Simulation summary

r2SCAN0 predicts that spinel zinc gallate in Fd-3m (remark: the highest of several) has a LO phonon at Γ of 705 cm⁻¹.